First-principles data

Q: What does HSE06 give for Zr4WZn3 (space group P4/mmm)?
A: The density of states within about 0.4 eV of the Fermi level is 0.548 states/eV per atom.

Q: What does PBEsol give for Li_Ag in tetragonal AgSc3Mg2 (space group P4/mmm) (with 25% lithium)?
A: The density of states within about 0.4 eV of the Fermi level is 1.108 states/eV per atom.

Q: What does OFR2 give for trigonal TaHf2S4Se2 (space group P3m1)?
A: The density of states within about 0.4 eV of the Fermi level is 0.272 states/eV per atom.

Task: estimate the HSE06 result for v_Se[0] (site 1 of 2) in monoclinic Cu5AsSe6 (space group C2/m) (periodic cell with 36 atoms).
Answer: density of states within about 0.4 eV of the Fermi level 0.365 states/eV per atom

Q: What does PBEsol give for Ni6AgBi (space group P4/mmm)?
A: The density of states within about 0.4 eV of the Fermi level is 1.358 states/eV per atom, the spin polarisation near the Fermi level is -22.82 %, the shear modulus (Hill average) is 60.21 GPa, the Young's modulus (Hill average) is 162.1 GPa, the elastic constant C11 is 283.6 GPa and the elastic constant C12 is 103.1 GPa.

Q: What does SOGGA11 give for Te_S (site 7 of 7) in trigonal ReW3S7Se (space group P3m1) (site fraction 1/21)?
A: The density of states within about 0.4 eV of the Fermi level is 0.224 states/eV per atom.

Q: What does MS-PBEl give for v_La[0] in tetragonal Al4GaAu3La2 (space group P-4m2) (periodic cell with 30 atoms)?
A: The density of states within about 0.4 eV of the Fermi level is 0.455 states/eV per atom.

Q: What does PBEsol give for v_Mg[0] (next to 10 Mg and 2 Y) in hexagonal SnYMg14 (space group P-6m2) (periodic cell with 32 atoms)?
A: The density of states within about 0.4 eV of the Fermi level is 0.540 states/eV per atom.

Task: estimate the r²SCAN result for tetragonal V8Ti3ZrN4 (space group I4mm).
Answer: density of states within about 0.4 eV of the Fermi level 0.784 states/eV per atom and energy of mixing from TiV2N and ZrV2N in the P4/nmm structure 25.23 meV/atom

Task: estimate the PBEsol result for Ru_i[0] in rhombohedral RuLa2Si (space group R3m) (periodic cell with 28 atoms) (remark: doubtful: the average over energy may be far from the value at the Fermi level itself, and can even change the other way).
Answer: density of states within about 0.4 eV of the Fermi level 0.977 states/eV per atom

Q: What does SG4 give for rhombohedral VTa8N9 (space group R3m) (pair in the close arrangement)?
A: The density of states within about 0.4 eV of the Fermi level is 0.081 states/eV per atom.

Q: What does r²SCAN give for P_B in trigonal Pt2SrB (space group P3212) (site fraction 1/9)?
A: The density of states within about 0.4 eV of the Fermi level is 0.314 states/eV per atom.

Q: What does SCAN give for Nb_Sn[0] in tetragonal Sn4NbTa (space group I4/mcm) (periodic cell with 24 atoms)?
A: The density of states within about 0.4 eV of the Fermi level is 0.561 states/eV per atom.

Task: estimate the LDA result for Pb_Al (5-fold site) in orthorhombic Al3MgBa2Ge4 (space group C222) (site fraction 1/9).
Answer: density of states within about 0.4 eV of the Fermi level 0.326 states/eV per atom

Q: What does PBEsol give for Hf substituting for Y in Y2BiO2 (space group I4/mmm) (25% Hf) (remark: doubtful: the average over energy may be far from the value at the Fermi level itself, and can even change the other way)?
A: The density of states within about 0.4 eV of the Fermi level is 0.213 states/eV per atom.

Q: What does OFR2 give for orthorhombic Au4CuPd3 (space group Cmmm)?
A: The density of states within about 0.4 eV of the Fermi level is 0.565 states/eV per atom.